Simulation summary

W(110), with half a layer of O in threefold hollows (2×1), surface O atom (bonded to 3 W, and to Hf of the adsorbate; 0.1 Å above the adsorbate-free surface's top heavy atom; one of 2 alike) beside the adsorbed product of the step Hf(NMe2)4 → Hf(NMe2)3* + NMe2*, coverage 0.88 per nm² by PBEsol ΔSCF on r2SCAN+rVV10 geometries (remark: its lab check passed, but had no case like this; the product may have lower forms) → BE(O 1s) relative to the Fermi edge with single-line experimental calibration 531.35 eV
α-cristobalite SiO2(101) with 4.9 single silanols per nm², surface O atom (bonded to H and Si, and to Ni of the adsorbate; donating an H bond to O; 0.3 Å below the adsorbate-free surface's top heavy atom) beside the adsorbed product of the step O-Ni(C5H5)* + HCOOH → O-Ni(O2CH)* + CpH (earlier: NiCp2 binds at O-H and loses Cp as CpH), coverage 0.61 per nm² by r2SCAN ΔSCF on r2SCAN+rVV10 geometries (remark: its lab check passed, but had no case like this; the product may have lower forms) → O 1s BE (vs. E_vac of the adsorbate-free surface, one-point calibration to experiment) 539.33 eV, ΔE_B(O 1s) relative to the substrate line 1.36 eV, initial-state component of the O 1s binding energy shift with respect to the substrate line 1.21 eV, final-state term of ΔE_B(O 1s) relative to the substrate peak 0.15 eV
Ge(100)-(2×1) with one OH and one H coadsorbed on each dimer in a non-alternating arrangement along the row, surface O atom (bonded to C of the adsorbate; accepting an H bond from O; 0.6 Å above the adsorbate-free surface's top heavy atom) beside reacted CO (turned into CHO2 (with OH from the slab, on Ge)), θ = 0.78 nm⁻² by PBEsol ΔSCF on r2SCAN+rVV10 geometries (remark: other products may be lower; less sure, as electrons probably drifted into a level that the hole pulls down) → O 1s BE (vs. E_vac of the adsorbate-free surface, one-point calibration to experiment) 536.64 eV
pristine (001) facet of m-HfO2, surface O atom (bonded to 2 Hf, and to Si of the adsorbate; 0.1 Å above the adsorbate-free surface's top heavy atom) beside reacted SiF4 (split into F3Si (on Hf and O) and F (on Hf)), θ = 0.95 nm⁻² by PBEsol ΔSCF on r2SCAN+rVV10 geometries (remark: its lab check passed, but had no case like this; the surface is metastable, as it has a lower form; other products may be lower) → O 1s BE (vs. E_vac of the adsorbate-free surface, one-point calibration to experiment) 538.06 eV, ΔE_B(O 1s) relative to the substrate line 1.87 eV
hydroxylated α-Al2O3(0001), with 15.3 bridging OH per nm², surface O atom (bonded to 2 Al, and to Al of the adsorbate; 0.1 Å below the adsorbate-free surface's top heavy atom; one of 2 alike) beside the adsorbed product of the step O-H* + O-AlMe(OiPr)* → (O)2Al(OiPr)* + CH4 (earlier: AlMe2(OiPr) monomer binds at O-H and loses Me as CH4), coverage 0.73 per nm² by PBEsol ΔSCF on r2SCAN+rVV10 geometries (remark: its lab check passed, but had no case like this; the product may have lower forms) → O 1s BE (vs. E_vac of the adsorbate-free surface, one-point calibration to experiment) 534.10 eV, ΔE_B(O 1s) relative to the substrate line -0.24 eV
bare (010)-oriented β-Ga2O3 surface, surface O atom (bonded to Ga, and to Ta of the adsorbate; level with the adsorbate-free surface's top heavy atom) beside reacted TaCl5 (split into Cl4Ta (on Ga and O) and Cl (on Ga)), θ = 0.73 nm⁻² by r2SCAN ΔSCF on r2SCAN+rVV10 geometries (remark: its lab check passed, but had no case like this; the surface is metastable, as it has a lower form; other products may be lower) → O 1s BE (vs. E_vac of the adsorbate-free surface, one-point calibration to experiment) 536.52 eV, ΔE_B(O 1s) relative to the substrate line 0.18 eV, initial-state component of the O 1s binding energy shift with respect to the substrate line 0.57 eV, final-state term of ΔE_B(O 1s) relative to the substrate peak -0.39 eV
clean Si(100)-p(2×2) with buckled dimers, O atom (in O4Ru; bonded to Ru, and to Si of the surface; O-Ru 2.01 Å, O-surface Si 1.63 Å; one of 2 alike) of reacted RuO4 (inserted into a surface Si-Si bond), θ = 0.85 nm⁻² by PBEsol ΔSCF on r2SCAN+rVV10 geometries (remark: its lab check passed, but had no case like this; other products may be lower) → O 1s BE (vs. E_vac of the adsorbate-free surface, one-point calibration to experiment) 534.51 eV
pristine (-111) facet of m-ZrO2, O atom (bonded to C and Al, and to Zr of the surface) of intact adsorbed AlMe2(OiPr), θ = 0.75 nm⁻² by PBEsol ΔSCF on r2SCAN+rVV10 geometries (remark: its lab check passed, but had no case like this) → O 1s BE (vs. E_vac of the adsorbate-free surface, one-point calibration to experiment) 536.96 eV, ΔE_B(O 1s) relative to the substrate line 1.62 eV